DFT results

Formula & Method & Remark & Result \\
\hline
P2$_1$/c Ag$_2$SiS$_3$(001)/Pa$\bar{3}$ RuTe$_2$(100) & r²SCAN+rVV10 with HSE06 band edges & - & valence offset (film less substrate) -0.23 eV; conduction offset (film less substrate) 1.58 eV \\
P212121 Ag2SiO3(010) on Fmmm Cs2P3(001) & r²SCAN+rVV10 with HSE06 band edges & - & valence offset (film less substrate) -1.79 eV; conduction offset (film less substrate) -1.15 eV \\
C2/c Bi$_2$Ti$_4$O$_{11}$(201)/P$\bar{3}$m1 SnSe$_2$(0001) & r²SCAN+rVV10 with HSE06 band edges & - & valence offset (film less substrate) -1.27 eV; conduction offset (film less substrate) 1.02 eV \\
P21/c Sr2B2O5(001) on P-4m2 CdZnTe2(100) [zincblende (110)] & r²SCAN+rVV10 with HSE06 band edges & - & valence offset (film less substrate) -2.16 eV; conduction offset (film less substrate) 2.48 eV \\
I$\bar{4}$2d CdGeAs$_2$(101)/I$\bar{4}$2d MgSiAs$_2$(101), lattice match 2 & HSE06 & not checked against measurements & valence offset (film less substrate) 0.58 eV; conduction offset (film less substrate) -0.72 eV \\
Ibam SiS$_2$(110)/P$\bar{3}$m1 SnSe$_2$(0001) & r²SCAN+rVV10 with HSE06 band edges & - & valence offset (film less substrate) -0.47 eV; conduction offset (film less substrate) 2.14 eV \\
R-3c Al2O3(01-12) on P3221 SiO2(01-11) & r²SCAN+rVV10 with HSE06 band edges & - & valence offset (film less substrate) 0.62 eV; conduction offset (film less substrate) 0.95 eV \\
P$\bar{3}$m1 CaMg$_2$N$_2$(0001)/F$\bar{4}$3m CdSe(110) & r²SCAN+rVV10 with HSE06 band edges & - & valence offset (film less substrate) 0.63 eV; conduction offset (film less substrate) 2.55 eV \\
P$\bar{4}$m2 HgCdTe$_2$(100) [zincblende (110)]/I$\bar{4}$2d CdSiAs$_2$(110) & r²SCAN+rVV10 with HSE06 band edges & - & valence offset (film less substrate) -0.12 eV; conduction offset (film less substrate) -1.15 eV \\
Pmc2$_1$ AlInN$_2$(010) [wurtzite (10-10)]/Fm$\bar{3}$m PbTe(100) & r²SCAN+rVV10 with HSE06 band edges & - & valence offset (film less substrate) -1.38 eV \\
Ibam SiS2(100) on R-3m YOF(0001) & r²SCAN+rVV10 with HSE06 band edges & - & valence offset (film less substrate) 0.50 eV; conduction offset (film less substrate) -2.28 eV \\
I$\bar{4}$2d CuInSe$_2$(110)/P$\bar{4}$m2 InGaP$_2$(100) [zincblende (110)] & r²SCAN+rVV10 with dielectric-dependent hybrid r²SCAN band edges & not checked against measurements & valence offset (film less substrate) 0.18 eV; conduction offset (film less substrate) -0.94 eV \\